Computed values

Ti2AlN (titanium aluminum nitride) [#194], Mn interstitial migration by PBEsol on r²SCAN geometries => magnetic moment of Mn at the transition state 2.03 μB